Computed values

When Ba2ZrNbO6 in P4/mmm is calculated with GGA-PBE, the volume per atom is 14.6 Å3/atom.
When TiW in P4/mmm, tetragonal is calculated with r²SCAN (remark: doubtful), the volume per atom is 16.3 Å3/atom.